Computed values

Calculations on orthorhombic Zn$_{2}$NiIr$_{2}$OsTa$_{2}$ [C222] (P-4m2 order) with GGA-PBEsol yield an atomic volume of 14.3 A^3/atom.